Computed values

Compound, Symmetry, Method, Computed bandgap energy [eV]
F5 Sc1 Sn1, "Immm, orthorhombic", HSE, 4.24
Mn2Ti2O7, C2/m, HSE, 1.60
Ag1 Cr2 Ga1 O8, "P-3, trigonal", r²SCAN, 1.91
H4 Mg1 Ni1 Yb1, "P2_13, cubic", HSE, 2.30
Rb2Gd2Te3S, P3m1, HSE, 1.82
Ca3 N6 Nb1 Zr2, "C2/m, monoclinic", r²SCAN, 0.00
Ca1 Se4 Tl2 U1, "P2/m, monoclinic", HSE, 1.45
KCuZrF7, Cmcm, HSE, 5.03